Q: What does r2SCAN+rVV10 give for Nb2MoO7 (P21/c)?
A: The volume is 11.7 Å³/atom.

Q: What does r2SCAN give for K3SrF5 (P21/m)?
A: The volume is 18.4 Å³/atom.